DFT results

Calculations on NaMnSi2O6 (space group C2/c, no. 15) with r2SCAN+rVV10 yield an energy of formation of -2.7 eV/atom. With r2SCAN+U, we obtain for K4Co3F12 (space group C2/m, no. 12) an energy of formation of -2.6 eV/atom. With r2SCAN+U, we obtain for cobalt metaborate (CoB2O4) (space group I-42d, no. 122) an energy of formation of -2.0 eV/atom. With DFT (r2SCAN), we obtain for KLi3PbO4 (space group I4/m, no. 87) an energy of formation of -1.7 eV/atom. With DFT (r2SCAN), we obtain for Sr2GeTcO6 (space group P2/c, no. 13) an energy of formation of -2.4 eV/atom. Calculations on Ca3Mg (space group P4/mmm) with DFT (r2SCAN) yield an energy of formation of 0.0 eV/atom. With DFT (r2SCAN), we obtain for CuNbO3 (space group C2/m, no. 12) an energy of formation of -2.1 eV/atom. With r2SCAN+rVV10, we obtain for 3R-molybdenum sulfide selenide an energy of formation of -0.9 eV/atom. Calculations on Cr7Se9Br3 (space group P1, no. 1) with DFT (r2SCAN) yield an energy of formation of -0.9 eV/atom. With DFT (r2SCAN), we obtain for Co6H (space group P-31m, no. 162) an energy of formation of 0.0 eV/atom. Calculations on Ti3Sb (space group Cmcm, no. 63) with DFT-PBE yield an energy of formation of -0.4 eV/atom. Calculations on Ag4NiO2F (space group C2/m, no. 12) with DFT-PBEsol yield an energy of formation of -0.5 eV/atom. With PBE0, we obtain for Hg3(BO3)2 (space group R-3c) an energy of formation of -1.3 eV/atom. With r2SCAN+rVV10, we obtain for BaLaNiO4 (space group I4mm, no. 107) an energy of formation of -2.6 eV/atom. Calculations on FeAuF5 (space group P-1, no. 2) with r2SCAN+U yield an energy of formation of -1.9 eV/atom. With r2SCAN+rVV10, we obtain for NdInSb2 (space group Cmcm, no. 63) (NM calculation) an energy of formation of -0.8 eV/atom. Calculations on ZnHfN2 (space group P3m1) with DFT-PBEsol yield an energy of formation of -1.1 eV/atom. Calculations on iron silicon sulfide (Fe2SiS4) (space group Fd-3m, no. 227) with DFT-PBE yield an energy of formation of -0.4 eV/atom. With DFT (r2SCAN), we obtain for MgHgMoO4 (space group F-43m, no. 216) an energy of formation of -2.1 eV/atom. Calculations on CsInBr2 (space group Pmm2, no. 25) with r2SCAN+rVV10 yield an energy of formation of -1.4 eV/atom. With DFT (r2SCAN), we obtain for KBa3CuO4 (space group I4mm, no. 107) an energy of formation of -2.2 eV/atom. Calculations on Al17Mo4S32 (space group Cmm2, no. 35) with DFT (r2SCAN) yield an energy of formation of -1.2 eV/atom. Calculations on CaEu2UN4 (space group I4/mmm, no. 139) with DFT (r2SCAN) yield an energy of formation of -1.5 eV/atom. Calculations on CsNbSe3 (space group P6_3mc, no. 186) with HSEsol yield an energy of formation of -1.1 eV/atom.